Compound; Symmetry; Theory; Calculated Eg [eV]
TlZrF5 (thallium zirconium fluoride); P21/c; HSE06; 5.92